1. baddeleyite (zirconium oxide), silver interstitial defect: r²SCAN with HSE06 band edges (remark: a lower state may be missing; such peaks were too low in GaN) photoluminescence peak energy for radiative recombination of a conduction-band electron with the defect in charge state +2 2.22 eV
2. ferroelectric LN, molybdenum interstitial defect: r²SCAN with HSE06 band edges (remark: a lower state may be missing; an unsure finite-size correction; a charge may not be stable; the guest may have taken a host atom's site; such peaks were too low in GaN) peak photon energy emitted if hole capture by the +5 charge state is radiative 1.61 eV
3. c-boron arsenide, iron interstitial defect: r²SCAN with HSE06 band edges (remark: a lower state may be missing; such peaks were too low in GaN) photoluminescence peak energy for radiative recombination of a conduction-band electron with the defect in charge state +1 1.31 eV
4. HfZrO4 (Cmmm), Br on O's site, on the 4g site with 1 Hf + 2 Zr neighbours at a mean 2.10 Å: r²SCAN with HSE06 band edges + a polaron self-interaction correction (remark: such peaks were too low in GaN; this method missed its lab check on levels) peak photon energy emitted if hole capture by the 0 charge state is radiative 3.81 eV
5. sphalerite zinc(II) selenide, substitutional copper on the zinc site: r²SCAN with HSE06 band edges + a polaron self-interaction correction (remark: such peaks were too low in GaN; this method missed its lab check on levels) photoluminescence peak energy for radiative recombination of a conduction-band electron with the defect in charge state 0 1.09 eV
6. tetragonal lead titanium oxide, substitutional phosphorus on the titanium site: r²SCAN with HSE06 band edges + a polaron self-interaction correction (remark: a charge may not be stable; such peaks were too low in GaN; this method missed its lab check on levels) peak photon energy emitted if hole capture by the 0 charge state is radiative 2.11 eV
7. w-aluminum nitride, substitutional iron on the aluminum site: r²SCAN with HSE06 band edges (remark: such peaks were too low in GaN; this method missed its lab check on levels) peak photon energy emitted if hole capture by the -1 charge state is radiative 3.10 eV
8. rhombohedral barium titanium oxide (R3m), substitutional fluorine on the oxygen site: r²SCAN with HSE06 band edges (remark: such peaks were too low in GaN; this method missed its lab check on levels) peak photon energy emitted if hole capture by the 0 charge state is radiative 2.88 eV
9. B-Nb2O5 (C2/c), As on O's site, on the 8f site with 2 Nb neighbours at a mean 1.94 Å: r²SCAN with HSE06 band edges (remark: a lower state may be missing; such peaks were too low in GaN; this method missed its lab check on levels) peak photon energy emitted if hole capture by the -1 charge state is radiative 2.23 eV
10. sapphire (aluminium oxide), substitutional phosphorus on the aluminum site: r²SCAN with HSE06 band edges (remark: such peaks were too low in GaN) peak photon energy emitted if hole capture by the 0 charge state is radiative 2.93 eV
11. cubic strontium titanium oxide, nickel interstitial defect: r²SCAN with HSE06 band edges (remark: a lower state may be missing; such peaks were too low in GaN) photoluminescence peak energy for radiative recombination of a conduction-band electron with the defect in charge state +3 1.64 eV
12. hafnon (hafnium orthosilicate), substitutional arsenic on the silicon site: r²SCAN with HSE06 band edges (remark: such peaks were too low in GaN; this method missed its lab check on levels) peak photon energy emitted if hole capture by the -1 charge state is radiative 2.66 eV